DFT results

single quintuple layer of Ga₂SeTe₂ in the α-In₂Se₃ type with Te-Ga-Se-Ga-Te atomic sheets from the bottom, second-lowest form kept from a search in a 1×1 cell, on the polar form's lattice, space group Cm by r2SCAN+rVV10 (remark: not checked against measurements; the polar form has no barrier to reversal; only roughly relaxed, and may have returned to the polar or another known form) -> magnitude of the vacuum-level offset between its two sides 0.12 V, separation of the two outermost atomic planes 6.72 angstrom
ML SiS (structure type: SnS), second-lowest form kept from a search in a 2×2 cell, on the polar form's lattice, space group Pc by r2SCAN+rVV10 (remark: not checked against measurements; only roughly relaxed, and may have returned to the polar or another known form) -> magnitude of the vacuum-level offset between its two sides 0.17 V, separation of the two outermost atomic planes 3.09 angstrom